- SrPd2SnAs (Cmme): r²SCAN DOS near EF (about ±0.4 eV) 0.467 states/eV per atom
- Zn7Al (Fm-3m), neutral Zn vacancy (next to 12 Zn), 32-atom cell: TM DOS near EF (about ±0.4 eV) 0.305 states/eV per atom